When a Si dangling bond (backed by two O and one Si) with Al in place of the Si near the interface of SiO2 on Si(001) (model 2) (0.9 Å deep in a-SiO2, measured from interface 1) is calculated with HISS (remark: one site in one model; one charge is only metastable; the defect moves or rebonds away from this site; the carrier is trapped on other atoms nearby; the same calculation in HSE06 missed its lab check), the ε(-1/-2) − E_VBM, Si is 1.77 eV.
When substitutional Sn on the Si site near the Si(001) surface covered with Si4O5N2 (at a depth of 1.2 Å in amorphous Si4O5N2 from interface 2, with 1 N and 3 O nearest neighbors) is calculated with HSE06 (remark: one site in one model; one charge is only metastable; includes a wider rearrangement of the stack; this method missed its lab check), the ε(0/-1) − E_VBM, Si is 3.06 eV, the thermodynamic transition level (0/-1), energy below the conduction band minimum of Si is -1.93 eV, the thermodynamic charge-state transition energy (0/-1) measured from the valence band top of amorphous Si4O5N2 is 5.31 eV, the energy from the 0/-1 transition level up to the amorphous Si4O5N2 CBM is 0.69 eV, the ε(0/-2) − E_VBM, Si is 1.88 eV and the thermodynamic transition level (0/-2), energy below the conduction band minimum of Si is -0.76 eV.
When a Si dangling bond (backed by three Si, a centre of the Pb family) near the interface of HfO2 on SiO2 on Si(110) (bottom interface Si(110)/SiO2, no. 4, 0.6 Å on the Si side) is calculated with TASK (remark: one site in one model; the same calculation in HSE06 failed its lab check), the ε(0/-1) − E_VBM, Si is 0.55 eV.
We ran TASK on the near-interfacial P_Si defect with H incorporated in Si2N2O-on-Si(001) (z = 3.5 Å into Si, with z = 0 at interface 1) (remark: one site in one model; one charge is only metastable; includes a wider rearrangement of the stack; an unsure charge correction; the same calculation in HSE06 missed its lab check) and found that its ε(+1/0) − E_VBM, Si is 1.21 eV.